According to r2SCAN+rVV10, Ga₂SnO₃ (No. 4) has a crystal density of 6.35 g/cc, an energy above the convex hull of competing phases of 47 meV/atom, an E_coh of 4.76 eV/atom and a N(E_F) of 0.09 per eV per atom. At the r²SCAN level, Mg3CrSe4 (Pm-3m) shows a crystal density of 4.56 g/cc, an energy above the convex hull of competing phases of 21 meV/atom, an E_coh of 3.61 eV/atom and a N(E_F) of 0.10 per eV per atom. According to r2SCAN+U, Au₂O in the cuprite structure has a crystal density of 12.88 g/cc. At the r2SCAN+U+rVV10 level, Bi2FeO5 (P1) shows a crystal density of 8.60 g/cc and an energy above the convex hull of competing phases of 49 meV/atom. At the r²SCAN level, Y₂CuHfO₆ (No. 60) shows a crystal density of 6.99 g/cc, an energy above the convex hull of competing phases of 38 meV/atom and an E_coh of 6.77 eV/atom. At the r²SCAN level, WFeSi₂ (No. 4) shows a crystal density of 9.81 g/cc, an energy above the convex hull of competing phases of 70 meV/atom, an E_coh of 5.71 eV/atom and a N(E_F) of 0.34 per eV per atom. According to r2SCAN+U, NiFe2SiO6 (Pnma) has a crystal density of 4.63 g/cc and an energy above the convex hull of competing phases of 97 meV/atom. At the r2SCAN+rVV10 level, K2CaTe2 (Ibam) shows a crystal density of 2.95 g/cc, an energy above the convex hull of competing phases of 87 meV/atom and an E_coh of 3.22 eV/atom.